{"formula": "molybdenum zirconium titanium silicide MoZr2TiSi8", "sg": "Amm2, No. 38", "case": "using the HfZr2TiSi8 cell parameters", "xc": "DFT-r2SCAN", "density of electronic states g(E) within roughly 0.4 eV on either side of the Fermi level [states/eV per atom]": 0.433}
{"formula": "LiCo6B4", "sg": "P-6m2", "xc": "WC", "remark": "doubtful: the average over energy may be far from the value at the Fermi level itself, and can even change the other way", "density of electronic states g(E) within roughly 0.4 eV on either side of the Fermi level [states/eV per atom]": 0.811}
{"formula": "titanium tantalum aluminum carbide TiTa2AlC2", "sg": "P3m1, No. 156", "case": "sheared by +3.38% between the [11-20] and [0001] axes", "xc": "DFT-PBEsol", "density of electronic states g(E) within roughly 0.4 eV on either side of the Fermi level [states/eV per atom]": 0.332, "ΔE vs. the undeformed cell [meV per atom]": 7.570, "σ_shear [GPa]": 5.543}
{"formula": "HfZrNb2O8", "sg": "Amm2", "case": "-1% biaxial strain in the (001) plane", "xc": "DFT-r2SCAN", "remark": "doubtful: the average over energy may be far from the value at the Fermi level itself, and can even change the other way", "density of electronic states g(E) within roughly 0.4 eV on either side of the Fermi level [states/eV per atom]": 0.577}
{"formula": "strontium hafnium ruthenium oxide Sr3HfRuO7", "sg": "I4mm, No. 107", "xc": "AM05", "remark": "doubtful: the run may have ended in a false, metastable or unconverged electronic or spin state", "density of electronic states g(E) within roughly 0.4 eV on either side of the Fermi level [states/eV per atom]": 0.398, "maximum local spin moment [μ_B]": 0.001}
{"formula": "titanium molybdenum telluride TiMo3Te8", "sg": "P-6m2, No. 187", "xc": "r2SCAN+rVV10", "density of electronic states g(E) within roughly 0.4 eV on either side of the Fermi level [states/eV per atom]": 0.218}
{"formula": "Nb2CN", "sg": "R-3m, No. 166", "case": "-2.25% (0001) biaxial strain, out-of-plane dimension fixed", "xc": "DFT-PBEsol", "density of electronic states g(E) within roughly 0.4 eV on either side of the Fermi level [states/eV per atom]": 0.396, "average in-plane stress (tensile positive) [GPa]": -18.54}
{"formula": "Ba2Fe4P3Br3", "sg": "Amm2, No. 38", "case": "uniaxially strained by +3% along [100]", "xc": "DFT-PBEsol", "density of electronic states g(E) within roughly 0.4 eV on either side of the Fermi level [states/eV per atom]": 0.668, "spin polarization near the Fermi level [%]": -32.21, "maximum local spin moment [μ_B]": 2.468, "ΔE vs. the undeformed cell [meV per atom]": 3.543, "uniaxial stress (tension positive) [GPa]": 1.795}
{"formula": "hafnium zirconium niobium oxide HfZr2NbO8", "sg": "P-4m2, No. 115", "xc": "vdW-DF-C09", "remark": "doubtful", "density of electronic states g(E) within roughly 0.4 eV on either side of the Fermi level [states/eV per atom]": 0.251}
{"formula": "titanium iron tin carbide Ti3Fe6Sn2C", "sg": "P-3m1, No. 164", "xc": "DFT-r2SCAN", "density of electronic states g(E) within roughly 0.4 eV on either side of the Fermi level [states/eV per atom]": 0.343}
{"formula": "molybdenum chromium boride MoCrB4", "sg": "P6/mmm, No. 191", "case": "uniaxially strained by +0.75% along [1-100]", "xc": "DFT-PBEsol", "density of electronic states g(E) within roughly 0.4 eV on either side of the Fermi level [states/eV per atom]": 0.481, "maximum local spin moment [μ_B]": 1.744}
{"formula": "cobalt nickel silicide CoNi3Si8", "sg": "P4/mmm, No. 123", "case": "sheared by +2.25% between the [110] and [001] axes", "xc": "DFT (LDA)", "density of electronic states g(E) within roughly 0.4 eV on either side of the Fermi level [states/eV per atom]": 0.193, "ΔE vs. the undeformed cell [meV per atom]": 2.247, "σ_shear [GPa]": 2.572}